formula & system & method & remark & result \\
\hline
the aqueous cleavage of the B-O bond of B(OH)2-OSi(OH)3 (a cluster model of borosilicate glass) by F⁻ & 6 further explicit waters, etchant at 1 mol/L, associative path & PBE0-D3(BJ)/SMD//B3LYP-D4 & this method missed its lab check; the change with temperature is unreliable & log10 of the pseudo-first-order Eyring rate constant per bond in s⁻¹ at 80 °C and 1 mol/L etchant 4.3 \\
the aqueous equilibrium [Pt(C6H5N3)(H2O)3]²⁺ ⇌ [Pt(C6H5N3)(OH)(H2O)2]⁺ + H⁺ & ligand, in any protonation state: benzotriazole & LC-ωPBE-D3(BJ)/SMD//B3LYP-D4 with no outer waters and a literature proton hydration energy & the same calculation in ωB97M-V/SMD missed its lab check; the method's mean absolute error on like measurements is 4.1 log units & pKa (25 °C) 0.3 \\